## NiSi (nickel monosilicide) (space group #59), manganese substituting for silicon, on 1 of 16 sublattice sites
MACE-MPA-0 (machine-learned potential) results
remark: doubtful: it relaxed to a cell whose proportions differ from the given one's by over 8%
substitution energy: 0.9 eV

## W3Mo3Cr2N8 (space group P3m1), Sb substituting for Mo (site 3 of 3), 16.7% Sb
MS-PBEl results
density of states within about 0.4 eV of the Fermi level: 0.450 states/eV per atom

## Cd₂HgSSe₂ (space group #156)
TASK results
hole mass (harmonic mean over directions): 0.245 m_e

## ordered Rb₀.₅K₁.₅CuAs (space group #6), zinc substituting for copper, on 1 of 8 sublattice sites
DFT-PBEsol results
remark: doubtful
substitution energy: 0.4 eV